When a free-standing (011) film of 8 cation layers cut from monoclinic (P21/c) ZrO2 (with 3 × (O replaced by NH) on each face per 38 Å² cell) is calculated with HSE06 on r2SCAN+rVV10 geometries (remark: not checked against measurements; sensitive to the arrangement of H), the abs. face-to-face vacuum-level offset is 0.00 eV and the ionisation energy minus that of the adsorbate-free film (taken from the bulk valence band edge, mean of both sides) is -0.69 eV.

We ran r2SCAN+rVV10 on a free-standing Hf₀.₅Zr₀.₅O₂ slab (parent phase: monoclinic P21/c, orientation: (111), cation layers: 5) (alternating planes of hafnium and zirconium, uptake of 4 HF per 49 Å² cell on each face) (remark: not checked against measurements; sensitive to the arrangement of H) and found that its abs. face-to-face vacuum-level offset is 0.05 eV and its ionisation energy minus that of the adsorbate-free film (taken from the bulk valence band edge, mean of both sides) is 0.26 eV.

When a free-standing HfO₂ slab (parent phase: monoclinic P21/c, orientation: (001), cation layers: 6) (3 H₂O adsorbed on each surface per 26 Å² cell) is calculated with r2SCAN on r2SCAN+rVV10 geometries (remark: not checked against measurements; some molecules are loosely bound and turn easily; sensitive to the arrangement of H), the abs. face-to-face vacuum-level offset is 0.00 eV.

We ran r2SCAN on r2SCAN+rVV10 geometries on an unsupported ultrathin film of rutile-phase GeO₂ (P42/mnm) consisting of 4 cation planes parallel to (110) (both faces substituted, each with 2 × (NH instead of O) per 36 Å², 2×1 cell) (remark: not checked against measurements; sensitive to the arrangement of H) and found that its abs. face-to-face vacuum-level offset is 0.01 eV.

When a free-standing (11-20) film of 6 cation layers cut from α (corundum, R-3c) Al2O3 (indexed on a 4.8 × 4.8 × 13.0 Å cell, with 2 H2O taken up on each face per 36 Å² cell) is calculated with PBEsol on r2SCAN+rVV10 geometries (remark: not checked against measurements; sensitive to the arrangement of H), the abs. face-to-face vacuum-level offset is 0.00 eV.